Relaxed structures from a DFT study of a free-standing 1.52 nm diameter [100] nanowire of OsSi (Pm-3m); 42 atoms per repeat

They can include metastable forms, forms that only their symmetry keeps from distorting, and reference structures, such as a clean host or a free molecule. Many lattices were held, and may come from another functional.

A wire (21 Os and 21 Si atoms), relaxed in PBEsol:
42
Lattice="2.9396 0 0 0 26.2 0 0 -13.1 22.6899" pbc="T F F"
Si 1.476 7.991 4.549
Si 1.482 4.705 4.559
Os 2.922 6.353 5.72
Os 0.033 3.412 6.017
Os 0.024 9.302 5.999
Si 1.494 10.886 7.225
Si 1.509 1.828 7.251
Si 1.473 4.859 7.316
Si 1.473 7.863 7.304
Os 0.034 6.367 8.696
Os 0.04 0.621 8.828
Os 2.867 9.255 8.841
Os 0.02 12.102 8.817
Os 2.851 3.477 8.855
Si 1.473 13.539 10.138
Si 1.45 4.91 10.233
Si 1.437 7.86 10.225
Si 1.471 10.787 10.241
Si 1.481 -0.699 10.302
Si 1.468 1.965 10.284
Os 0.059 3.501 11.723
Os 2.884 6.422 11.652
Os 0.031 9.383 11.724
Os 2.915 0.622 11.775
Os 2.917 12.361 11.774
Si 1.461 1.971 13.249
Si 1.467 4.921 13.169
Si 1.455 7.853 13.17
Si 1.464 10.773 13.248
Si 1.474 13.507 13.442
Os 0.048 6.379 14.548
Os 2.887 3.539 14.585
Os 2.861 9.229 14.6
Os 0.003 0.757 14.698
Os 0.016 12.044 14.731
Si 1.459 4.913 16.132
Si 1.465 7.816 16.13
Si 1.476 1.907 16.247
Si 1.492 10.771 16.293
Os 0.002 3.471 17.386
Os 2.919 6.361 17.382
Os 0.019 9.216 17.428

A wire (21 Os and 21 Si atoms), relaxed in PBEsol:
42
Lattice="2.9396 0 0 0 26.2 0 0 -13.1 22.6899" pbc="T F F"
Si 1.47 7.988 4.549
Si 1.47 4.705 4.564
Os 0 6.352 5.711
Os 0 3.408 6.019
Os 0 9.3 5.997
Si 1.47 1.823 7.249
Si 1.47 10.883 7.225
Si 1.47 4.852 7.32
Si 1.47 7.863 7.305
Os 0 6.366 8.686
Os 0 0.618 8.825
Os 0 9.252 8.842
Os 0 12.102 8.813
Os 0 3.478 8.863
Si 1.47 13.538 10.136
Si 1.47 4.908 10.237
Si 1.47 7.858 10.224
Si 1.47 10.784 10.236
Si 1.47 -0.695 10.307
Si 1.47 1.966 10.282
Os 0 3.499 11.729
Os 0 6.425 11.65
Os 0 9.392 11.723
Os 0 0.623 11.777
Os 0 12.367 11.771
Si 1.47 4.919 13.172
Si 1.47 7.853 13.171
Si 1.47 10.771 13.248
Si 1.47 1.974 13.251
Si 1.47 13.506 13.435
Os 0 6.377 14.546
Os 0 3.539 14.593
Os 0 9.227 14.596
Os 0 0.756 14.698
Os 0 12.046 14.729
Si 1.47 4.912 16.135
Si 1.47 7.82 16.129
Si 1.47 1.902 16.251
Si 1.47 10.785 16.298
Os 0 3.471 17.39
Os 0 6.364 17.379
Os 0 9.224 17.424

A wire (21 Os and 21 Si atoms), relaxed in r2SCAN:
42
Lattice="2.9396 0 0 0 26.2 0 0 -13.1 22.6899" pbc="T F F"
Si 1.485 7.996 4.55
Si 1.489 4.694 4.562
Os 2.922 6.351 5.709
Os 0.043 3.406 6.014
Os 0.036 9.301 5.995
Si 1.508 10.882 7.227
Si 1.516 1.833 7.269
Si 1.476 4.856 7.311
Si 1.478 7.86 7.297
Os 0.056 6.368 8.689
Os 0.044 0.616 8.838
Os 2.835 9.256 8.838
Os 0.032 12.103 8.817
Os 2.829 3.477 8.852
Si 1.479 13.537 10.135
Si 1.446 4.909 10.231
Si 1.421 7.865 10.223
Si 1.477 10.791 10.245
Si 1.483 -0.703 10.308
Si 1.468 1.96 10.29
Os 2.849 6.43 11.641
Os 0.08 3.508 11.722
Os 0.055 9.389 11.722
Os 2.91 0.625 11.778
Os 2.908 12.369 11.777
Si 1.464 4.928 13.171
Si 1.449 7.855 13.174
Si 1.454 1.964 13.266
Si 1.462 10.781 13.252
Si 1.48 13.507 13.454
Os 0.067 6.383 14.544
Os 2.844 3.536 14.585
Os 2.829 9.236 14.599
Os 0.007 0.724 14.699
Os 0.026 12.052 14.735
Si 1.463 7.819 16.135
Si 1.482 1.967 16.174
Si 1.455 4.901 16.152
Si 1.499 10.743 16.278
Os 0.009 3.448 17.406
Os 2.915 6.359 17.382
Os 0.026 9.217 17.442
